First-principles data

SevenNet-l3i5 (machine-learned potential) predicts that IrTl2BiO8 (space group Cmmm) has a lowest zone-center optical phonon frequency (negative if imaginary) of 40.11 cm⁻¹.